{"compound": "VTaNbN3", "space_group": "P3m1", "system": "at a pressure of 6 GPa", "method": "GGA-PBEsol", "DOS within ~0.2 eV of EF [states/eV per atom]": 0.579}
{"compound": "cupric selenide", "space_group": "I4/m", "method": "LDA", "DOS within ~0.2 eV of EF [states/eV per atom]": 0.357}
{"compound": "NiZrGeAs", "space_group": "P4/nmm", "method": "TM", "DOS within ~0.2 eV of EF [states/eV per atom]": 0.673, "spin polarization ratio near the Fermi energy [%]": -37.63, "maximum local spin moment [μB]": 0.200}
{"compound": "MgNbRh2", "space_group": "Fm-3m", "system": "same cell size and shape as MgNbFe2", "method": "HISS", "DOS within ~0.2 eV of EF [states/eV per atom]": 0.639, "mean magnitude of the group velocity on the Fermi surface [10⁵ m/s]": 3.596, "C11 [GPa]": 57.17, "C12 [GPa]": 186.2, "C44 [GPa]": 54.66}